First-principles data

## (0001)-oriented wurtzite-phase ZnO, surface-hydroxylated to 5.6 bridging OH groups/nm², surface O atom (bonded to Zn, and to Sn of the adsorbate; accepting an H bond from O; 0.5 Å above the adsorbate-free surface's top heavy atom) beside the adsorbed product of the step O-Sn(NMe2)3* + H2O → O-Sn(NMe2)2(OH)* + HNMe2 (earlier: Sn(NMe2)4 binds at O-H and loses NMe2 as HNMe2), coverage 0.92 per nm²
r2SCAN ΔSCF on r2SCAN+rVV10 geometries results
remark: its lab check passed, but had no case like this; the slab has an unscreened polarization field; the product may have lower forms
final-state component of the O 1s CLS (referenced to the substrate line): 0.07 eV

## HfO$_{2}$ on SiO$_{2}$/Si(110), O atom (bonded to 4 Hf at 2.10 to 2.38 Å; 2.7 Å from the defect's centre; 4.2 Å into the amorphous HfO2 from the SiO2/HfO2 interface nearest the channel's lower face) at an O vacancy (charge 0; 4.8 Å into the amorphous HfO2 from the SiO2/HfO2 interface nearest the channel's upper face) in a stack
PBEsol ΔSCF on HSE06 geometries results
remark: atoms' shifts narrowly missed their lab check; one small model of the interface; includes this model's interface dipole
relaxation (final-state) component of the O 1s BE shift with respect to the mean line in the undefected amorphous SiO$_{2}$ on the channel's upper face: -1.36 eV